Formula; Space group; System; Functional; Remark; Result
the gas-phase dissociative ionization e⁻ + InCl2(NEtMe) → InCl(NEtMe)⁺ (rearranged) + Cl + 2 e⁻; -; -; B2GP-PLYP-D3(BJ)//ωB97X-D3(BJ); not checked against measurements; reaction threshold energy from thermochemistry at 0 K 10.58 eV
decomposition of surface-bound CH3C(CH2)CH3 to surface-bound CH3C(CH)CH3 and hydrogen adatom on Ir(111); -; -; harmonic transition-state theory on optB88-vdW//rev-vdW-DF2; the same calculation in rev-vdW-DF2 missed its lab check on barriers; "decadic logarithm of the forward rate coefficient in s⁻¹ at 200 °C 10.0; decadic logarithm of the forward rate coefficient in s⁻¹ at 300 °C 10.4; decadic logarithm of the forward rate coefficient in s⁻¹ at 400 °C 10.8; lg(k_rev/s⁻¹) at 300 °C, site-normalised, unit coverages 8.1; reactive sticking coefficient at 300 °C (log10) 0.0"
gaseous TiCl(NH2)2; -; name: diamidochlorotitanium; ωB97X-D3(BJ); -; "zero-point energy EZP 1.365 eV; lowest harmonic vibrational frequency 108 cm^-1; highest vibrational frequency in the harmonic approximation 3650 cm^-1"
otherwise H-covered Si(110); -; band of the Ge-H stretch of GeH bonded to two Ge (one mode per cell) at the reacting site after the step GeH3* → GeH* + H2(g) (at two bonded surface atoms (Ge-GeH3 and Ge-H)), 1.3 nm² cell; r2SCAN+rVV10; the product may have lower forms; "average bond length for the stretching mode 1.584 Å; bond-projected interatomic force constant in Cartesian coordinates 13.1 eV/Å²"
amorphous Si3N4 with 4.3 NH2 and 4.3 NH per nm²; -; reaction PH3 → PH2* + H* (with the H going to the surface's N, opening one of the surface's Si-N bonds), 1.16 nm² cell; HSE06-D3(BJ)//r2SCAN+rVV10; "not checked against measurements; its edge-sharing tetrahedra may be unusually reactive; one patch of a glass that a learned potential made; the slab has a lower form"; adsorbed-product state energy with respect to the isolated reactants (with annealing of the surface) -0.13 eV
bimolecular metathesis of gaseous Si(CH3)3(N(CH3)2) and BH3 to gaseous SiH(CH3)2(N(CH3)2) and BH2CH3; -; -; CCSD(T)//ωB97X-D3(BJ); not checked against measurements; activation enthalpy ΔH‡ at 298 K for the singlet pathway from isolated reactants 42.9 kJ/mol
AlH(CH3)* → Al(CH3)* + H* on Al/Ir-terminated IrAl(110); -; -; RPBE//rev-vdW-DF2; a bond is so stretched that an adsorbate may be little more than its pieces; ETS − EIS, with the adsorbed reactant as initial state 0.16 eV
Ge; -; V_{Ge}, ground-state configuration in each charge state; DD-r2SCAN; the spin is unsure; "charge-state -1 relaxation volume, Fermi level pinned to the valence band edge -15.4 Å3; relaxation volume in charge state -1 with the Fermi level at the conduction band minimum -23.1 Å3; sensitivity of the defect formation energy to biaxial tensile strain in the (001) plane, charge state -1, electron chemical potential at the VBM 92 meV/%; strain derivative of the defect formation energy under uniaxial tension along [110], charge state -1, Fermi level at the VBM 45 meV/%"
B19 MoIr; #51; -; r2SCAN+SOC; "not checked against measurements; the phonons aren't converged"; "EPC constant λ 0.538; transport e-ph coupling strength in the a direction, λtr,a 0.550; b-axis transport EPC constant 0.584; λtr along the c axis 0.457; logarithmic average phonon frequency ω_log 19.9 meV"
La-doped tetragonal (P42/nmc) Hf0.5Zr0.5O2 with La on 18.8% of cation sites and compensating vacancies on 4.69% of O sites; -; fully relaxed, single Hf13Zr13La6O61 SQS; r2SCAN+rVV10; "not checked against measurements; the tetragonal cell is distorted, and is tetragonal only on average; nearer to cubic than to tetragonal"; "arithmetic mean of the Voigt and Reuss bulk moduli 194 GPa; VRH shear modulus 75 GPa"
wurtzite-structure GaN with 33.3% of its cation sites occupied by Sb; -; fully relaxed, single Ga32Sb16N48 SQS; PBEsol; not checked against measurements; "unit-cell edge length a 3.299 Å; cell parameter c 5.571 Å"
gas-phase reaction Al(N(CH3)2)2(EtCp) → Al(cyclo[C(CH2CH2)CHCHCHCH])(N(CH3)2) + HN(CH3)2; -; -; optB88-vdW//PBE0-D3(BJ); not checked against measurements; ΔHr(T = 298 K) 138.0 kJ/mol
pristine RuAl(110); -; "C atom (in C8H10O2Ru; bonded to O and Ru, and to 2 Ru and Al of the surface; one of 2 alike) of reacted tricarbonyl(2,3-dimethylbutadiene)ruthenium (split into C8H10O2Ru (on Al and Ru) and CO (on Ru)), surface concentration Γ = 1.00 nm⁻²"; r2SCAN on r2SCAN+rVV10 geometries; other products may be lower; "atoms-in-molecules (AIM) charge on C in the ground state 0.34 e; Bader charge on core-ionised C, counting the hole's positive charge -0.33 e; adsorbate's uptake of Bader electrons in response to core ionisation (overstates the charge transfer) 1.04"
clean Si(001)-2×1, with one Ge atom in the nearest like top site that isn't bonded to the site; -; reaction BH3(g) → BH2* + H* (dissociative adsorption) at the two atoms of one dimer (bare Si and bare Si), 2.36 nm² cell; HSE06-D3(BJ)//r2SCAN+rVV10; r2SCAN+rVV10 missed its lab check on barriers; "forward reaction barrier from the adsorbed state 0.09 eV; ETS − E(separated reactants) -2.04 eV; activation energy of the reverse reaction 0.01 eV"
gaseous [CuF]2; -; name: copper monofluoride dimer; binary-encounter-Bethe (BEB) theory on Hartree-Fock orbitals with an ωB97M-V threshold; "not checked against measurements; its ionization threshold is unsure; Hartree-Fock's electronic state may differ from DFT's"; "total EI cross section (70 eV) 7.27 Å²; total EI cross section (100 eV) 7.98 Å²; total EI cross section (200 eV) 7.99 Å²; total EI cross section (500 eV) 5.93 Å²; total EI cross section (1000 eV) 4.01 Å²"
the gas-phase reaction Ti(SiH3)(OMe)3 → Ti(SiH3)(OMe)2 + OMe; -; -; CCSD(T)//PBE0-D3(BJ); not checked against measurements; bond dissociation enthalpy (BDE) at 298 K 441.9 kJ/mol
TiSi(210) surface reaction SiBrI3* → SiI3* + Br* (Si-terminated slab, cell edges b < c < a); -; -; harmonic transition-state theory on r2SCAN+rVV10//rev-vdW-DF2; "the same calculation in rev-vdW-DF2 missed its lab check on barriers; an adsorbate has partly split; it probably has a faster way to split; no saddle was found on the path"; "decadic logarithm of the forward rate coefficient in s⁻¹ at 200 °C 10.7; decadic logarithm of the forward rate coefficient in s⁻¹ at 300 °C 11.2; decadic logarithm of the forward rate coefficient in s⁻¹ at 400 °C 11.6; lg(k_rev/s⁻¹) at 300 °C, site-normalised, unit coverages 5.4"
wurtzite Al0.67Sc0.33N(0001) capacitor with short-circuited Pd(111) electrodes; -; 8 cation planes thick, ordered alloy with zigzag chains of the rarer cation, fcc Pd strained to fit the film, abrupt single-domain model, at the interface that the polarization points away from; r2SCAN+rVV10; not checked against measurements; "Al(film)–Pd(electrode) contacts per unit interface area 21.7 per nm²; minimum d(Al–Pd) across the interface (film Al, electrode Pd) 2.97 Å; average Al(film)–Pd(electrode) contact distance 3.00 Å"
amorphous ternary oxide containing indium and zinc in a mole ratio of 1 to 2; -; Zn atom (bonded to 4 O at 1.90 to 2.15 Å), quenched structure 2, no defects; HSE06 on r2SCAN geometries; "such values missed their lab check; a learned potential made the glass"; QCC C_Q for Zn-67 26.3 MHz
aqueous-phase reaction between HCl and Sn(OH)3(OGa(OH)2(H2O)) producing GaCl(OH)2(H2O) and Sn(OH)4; -; 1 M in pure H2O, no dissociation, no explicit solvent waters; LC-ωPBE-D3(BJ)/SMD//B3LYP-D4; checked against only a few measurements; change in Gibbs energy on reaction at 25 °C -64.0 kJ/mol
the reaction Al(N(CH3)2)I* → Al(N(CH3)2)* + I* on Al/Sc-terminated Al3Sc(111); -; -; optB88-vdW//rev-vdW-DF2; this method puts whole depositions too far uphill; reaction energy E_rxn, non-interacting separate adsorbates 0.18 eV
InGaZnO4 quenched into the amorphous state at 270 K ps⁻¹; -; "O atom (bonded to 2 In and 1 Zn; to 3 In and 2 Zn without the defect; 3.19 Å from the defect) at an O vacancy (charge +2; the missing O was bonded to 3 In and 1 Zn; nearest metals In at 1.8 Å, Zn at 2.2 Å, In at 2.4 Å, In at 2.6 Å and Zn at 3.3 Å)"; r2SCAN; "not checked against measurements; a learned potential made the glass; includes a lasting rearrangement of the glass; without the cell's charged background, about 0.2 eV higher per unit of positive charge; with the core hole its sign may differ"; "initial-state contribution to the O 1s binding energy shift from the average over O atoms in the defect-free film -0.69 eV; initial-state O 1s core-level binding energy shift relative to the same atom in the defect-free structure -0.43 eV"
surface reaction SiHOC(CF3)(CHC(CF3)(O))(ads) → hfac(ads) + SiH(ads) on Rh(111); -; hfac: hexafluoroacetylacetonate; rev-vdW-DF2; -; "stretched O-Si bond length in the TS geometry (bond breaking) 2.35 Å; ν_imag of the transition state (magnitude, slab frozen) 137 cm^-1; transition-state net Bader charge of the adsorbate -0.10 e; zero-point vibrational energy correction to the forward reaction barrier -0.04 eV"
the gas-phase dissociative electron attachment e⁻ + SnH2Br2 → SnH2Br⁻ + Br; -; -; r2SCAN-D4//ωB97X-D3(BJ); not checked against measurements; reaction threshold energy from thermochemistry at 0 K 0.76 eV
LaRh6Ge4; #187; r2SCAN-relaxed structure; r2SCAN+SOC + Boltzmann transport with a constant relaxation time; the same calculation in r2SCAN missed its lab check on Hall coefficients for a constant mean free path; "ordinary RH (B ∥ a, B → 0, 295 K) 3.89 ×10⁻¹⁰ m³/C; ordinary Hall resistivity per unit field ρH/B at 295 K for weak B along c (negative for electron-like conduction) -12.5 ×10⁻¹⁰ m³/C; ordinary ⟨RH⟩ (295 K, B → 0, orientation average) -1.56 ×10⁻¹⁰ m³/C"
m-HfO2; -; Ni_{Hf}, spin-polarized, total moment 2 μB at charge state +2 and 1 μB at charge state +1; DD-r2SCAN; "the same atoms are lower as another defect; the host itself traps this carrier about as well"; "trap level Et − Ev (+/2+) 0.81 eV; trap depth Ec − Et (+/2+) 5.77 eV"
dipolar dissociation (DD) channel e⁻ + Rh(OH)2 → [OH]⁻ + [Rh(OH)]⁺ + e⁻ (gas phase); -; -; r2SCAN-D4//ωB97X-D3(BJ); "not checked against measurements; a ground state's spin is unsure"; reaction threshold energy from thermochemistry at 0 K 10.04 eV
W; #229; relaxed (112)[-1-11] shear, constant hydrostatic P = 4 GPa, stress and strain measured from the pressurized state; r2SCAN; -; "length of the most stretched W–W bond at 0% shear strain 3.154 Å; length of the most stretched W–W bond at 1.4% shear strain 3.174 Å; length of the most stretched W–W bond at 3.5% shear strain 3.206 Å; length of the most stretched W–W bond at 7% shear strain 3.262 Å; length of the most stretched W–W bond at 10.5% shear strain 3.322 Å; length of the most stretched W–W bond at 14% shear strain 3.383 Å"
the reaction MoCl4* → MoCl3* + Cl* on Mo(110) precovered with 14.3 Zn per nm²; -; 1.12 nm² cell; r2SCAN+rVV10//rev-vdW-DF2; the same calculation in rev-vdW-DF2 missed its lab check on clean surfaces' barriers; "ETS − EIS, with the adsorbed reactant as initial state 1.00 eV; transition-state energy referenced to the vapour-phase reactant -1.86 eV; transition-state energy relative to that on the clean surface, both referenced to the gas phase 3.87 eV"
amorphous SiO2 surface bearing 4.1 OH groups per nm²; -; "reaction O-H* + O-Zr(NEtMe)3* → (O)2Zr(NEtMe)2* + HNEtMe (later ligand exchange; following O-H* + Zr(NEtMe)4 → O-Zr(NEtMe)3* + HNEtMe; the grafted Zr is bonded to one O of the surface), in-plane supercell area 1.45 nm²"; r2SCAN+rVV10; one patch of a glass that a learned potential made; zero-point correction to the activation barrier -0.11 eV
Si (Fd-3m) doped with 1.56 at.% substitutional Tl (7.7×10²⁰ cm⁻³); -; neutral dopants in a periodic supercell, undoped r2SCAN lattice parameters, without SOC; LAK on r2SCAN geometries; the same calculation in HSE06 missed its lab check; theoretical change in the gap between the host-like VBM and CBM on doping -0.226 eV
the third transition state in the aqueous cleavage of the In-Sb bond of InCl2(H2O)-SbH2 (a cluster model of InSb) by HBr; -; "3 further explicit waters, etchant at 1 mol/L, its parts already together, a path on which the metal first binds the new group; at this point: In-Sb breaks"; ωB97M-V/SMD//B3LYP-D4; -; "Wiberg bond order between the central In and the leaving Sb 0.17; IAO-derived charge of the indium center 1.11 e; charge of the departing Sb atom in the intrinsic atomic orbital basis 0.40 e"